CdPbS₂ [Cm] (at the lattice parameters of PbCdSe₂) was studied in rev-vdW-DF2, where its harmonic average of the effective mass of holes over crystal directions equals 0.473 m_0. 8H-SiC was studied in r2SCAN+D3(BJ), where its harmonic average of the effective mass of holes over crystal directions equals 0.610 m_0. Experiment gives SiC (6H, P63mc) a hole mass of 1 m_e (p-type, Hall measurements). Within r2SCAN+D3(BJ), beta-HgCu₂I₄ [I4̄2m] ((100) biaxial strain, ε = +2.4%) is found to have a harmonic average of the effective mass of holes over crystal directions of 0.547 m_0. geikielite (TiMgO₃) ((0001) in-plane biaxial strain of +2%, no out-of-plane cell relaxation) was studied in PBE (remark: doubtful), where its harmonic average of the effective mass of holes over crystal directions equals 2.463 m_0. Within optB88-vdW, Ti₃SiO₈ [C2/m] is found to have a harmonic average of the effective mass of holes over crystal directions of 2.235 m_0. Within r2SCAN, ilmenite-type LiAsO₃ (remark: doubtful) is found to have a harmonic average of the effective mass of holes over crystal directions of 3.026 m_0. Within LDA, BN [Fmm2] is found to have a harmonic average of the effective mass of holes over crystal directions of 0.894 m_0. NaLaSn2O6 [Fm-3m] was studied in mBJ (remark: doubtful), where its harmonic average of the effective mass of holes over crystal directions equals 1.317 m_0. Within LDA, InNa₃F₆ [Fm3̄m] (remark: doubtful) is found to have a harmonic average of the effective mass of holes over crystal directions of 2.639 m_0. Ti₃Sr₂BaO₉ [P3̄m1] ((0001) biaxial strain, ε = -0.5%) was studied in PBEsol (remark: doubtful), where its harmonic average of the effective mass of holes over crystal directions equals 1.119 m_0. TiK₂F₆ [P3̄m1] (+1.5% [112̄0]/[11̄00] shear strain) was studied in PBE (remark: doubtful), where its harmonic average of the effective mass of holes over crystal directions equals 6.883 m_0. Within LDA, ScB2N3 [Amm2] (on the lattice of AlB2N3) (remark: doubtful) is found to have a harmonic average of the effective mass of holes over crystal directions of 1.432 m_0. Within r2SCAN+rVV10, HfSi₃O₈ [C2] (remark: doubtful) is found to have a harmonic average of the effective mass of holes over crystal directions of 2.250 m_0. Within PBE, CsCu2Cl3 [Cmcm] (+1.5% biaxial strain in the (001) plane) (remark: doubtful) is found to have a harmonic average of the effective mass of holes over crystal directions of 3.929 m_0. Within PBE, HfSiC₂ [P3m1] ((0001) biaxial strain, ε = -1.5%) is found to have a harmonic average of the effective mass of holes over crystal directions of 1.422 m_0 and a direction-averaged in-plane stress σip (positive for tension) of -5.377 GPa. Within revPBE, Li2TaNbO6 [R3] (at 4 GPa) is found to have a harmonic average of the effective mass of holes over crystal directions of 2.042 m_0. AlInO₃ [Cc] (uniaxially strained by +3% along [010]) was studied in PBE+D3 (remark: doubtful), where its harmonic average of the effective mass of holes over crystal directions equals 8.965 m_0. Within TASK, ZnSiN₂ [R3m] is found to have a harmonic average of the effective mass of holes over crystal directions of 0.866 m_0. Within PBE, AlInSb₂ [P4̄m2] (uniaxially strained by +1% along [100]) (remark: doubtful: the gap is so narrow that the bands may be inverted) is found to have a harmonic average of the effective mass of holes over crystal directions of 0.055 m_0. SnHfSrBaO₆ [F4̄3m] was studied in r2SCAN (remark: doubtful), where its harmonic average of the effective mass of holes over crystal directions equals 1.217 m_0. Within PBE, K5AgS3 [P-62m] (+1.5% biaxial strain in the (0001) plane) (remark: doubtful) is found to have a harmonic average of the effective mass of holes over crystal directions of 4.750 m_0. Within PBE, SnZrSr₂O₆ [P4/mbm] (remark: doubtful) is found to have a harmonic average of the effective mass of holes over crystal directions of 2.316 m_0. GeZrO₄ [P4̄m2] was studied in TPSS (remark: doubtful), where its harmonic average of the effective mass of holes over crystal directions equals 1.520 m_0. Mg2GeSiO6 [R3] (R3 order with 12% unlike pairs) was studied in PBEsol, where its harmonic average of the effective mass of holes over crystal directions equals 2.302 m_0. Within SCAN, NbYPb₂O₆ [Fm3̄m] (remark: doubtful) is found to have a harmonic average of the effective mass of holes over crystal directions of 1.712 m_0. SnCdO₃ [R32] (uniaxially strained by +2.25% along [11̄00]) was studied in r2SCAN+D3(BJ) (remark: doubtful), where its harmonic average of the effective mass of holes over crystal directions equals 1.642 m_0. Within PBEsol, Mg3CdO4 [Pm-3m] (remark: doubtful) is found to have a harmonic average of the effective mass of holes over crystal directions of 0.653 m_0. BiNaF₄ [R3̄m] was studied in r2SCAN (remark: doubtful), where its harmonic average of the effective mass of holes over crystal directions equals 3.666 m_0. Rb2AgBiCl6 [Fm-3m] was studied in PBEsol, where its harmonic average of the effective mass of holes over crystal directions equals 0.376 m_0. Ga₄ZnCdO₈ [F4̄3m] ((110) biaxial strain, ε = -2.4%) was studied in PBEsol (remark: doubtful), where its harmonic average of the effective mass of holes over crystal directions equals 1.862 m_0. Within PBEsol, a sheet of GaTe (-2% biaxial strain in its plane) is found to have a harmonic average of the effective mass of holes over crystal directions of 0.179 m_0, a strain-induced change in total energy of 7.636 meV/atom and an avg. in-plane σ2D (tension > 0) of -1.681 N/m. GaIn₃S₄ [Cm] was studied in PBE+D3, where its harmonic average of the effective mass of holes over crystal directions equals 0.285 m_0.